formula  symmetry  case  theory  remark  result
CdI2-type platinum(IV) selenide  -  biaxial ε<sub>∥</sub> = -1.5%, (0001) plane  PBE+D3(BJ)  -  relative change in the (0001) interplanar spacing 2.188 %
Tl3SbS3  R3m  +1.5% uniaxial strain along [11-20]  DFT (PBEsol)  -  elastic strain energy 0.528 meV/atom; stress along the uniaxial loading direction (positive for tension) 0.407 GPa
Ti3VO8  P-4m2  at 5 GPa  DFT (PBE)  -  density of states within about 0.4 eV of the Fermi energy 0.231 states/eV per atom; electron spin polarization in an energy window around E<sub>F</sub> 89.57 %; maximum spin magnetic moment on a single atom 0.776 μB
VWSi<sub>2</sub>  Pmmm  -  DFT (PBE)  without LO-TO splitting  top zone-centre optical mode 405 cm^-1
In<sub>3</sub>BP<sub>2</sub>As<sub>2</sub>  R3m  -  DFT (PBE)  -  ΔH<sub>f</sub> 0.02 eV atom⁻¹
Mn<sub>2</sub>CoCuGe<sub>2</sub>  P-6m2  -  DFT (PBEsol)  -  density of states within about 0.2 eV of the Fermi energy 0.689 states/eV per atom; electron spin polarization in an energy window around E<sub>F</sub> -11.48 %; maximum spin magnetic moment on a single atom 2.434 μB
FeGe<sub>2</sub>Te<sub>2</sub>Se  P1  -  DFT (PBEsol)  not the ground state  magnetization M 0.56 μB/atom
ordered Sn<sub>0.5</sub>Si<sub>0.5</sub>O<sub>2</sub>  P2<sub>1</sub>  biaxial ε<sub>∥</sub> = +2%, (001) plane  HSE06@PBE  -  calculated minimum direct band gap 4.988 eV
MgGePBi  R3m  -  PET-MAD-S 1.6 (machine-learned potential)  -  volume 26.5 Å3/atom
V<sub>3</sub>Mn<sub>9</sub>O<sub>16</sub>  C2  -  PBE+U  -  maximum spin magnetic moment on a single atom 4.560 μB
rock-salt carborundum  Fm-3m  -  DFT (PBEsol)  -  density of states within about 0.2 eV of the Fermi energy 0.140 states/eV per atom; ⟨v<sub>F</sub>⟩ 5.065 10⁵ m/s
Pb<sub>3</sub>HfNb<sub>2</sub>O<sub>9</sub>  Cmmm  biaxial ε<sub>∥</sub> = -3%, (001) plane  WC  -  volume 13.0 Å3/atom
Hg4SSeTe2  P3m1, no. 156  -  Stillinger-Weber (force field)  without LO-TO splitting  top zone-centre optical mode 324 cm^-1
CdSnMg2O4  Imm2  -  DFT (PBEsol)  -  volume 16.0 Å3/atom
Fe<sub>2</sub>Pt<sub>3</sub>Ni<sub>3</sub>  P-4m2  -  DFT (PBEsol)  -  magnetization M 1.16 μB/atom
HfSnO4  P4/mmm  at 12 GPa  r2SCAN meta-GGA  -  volume change -4.247 %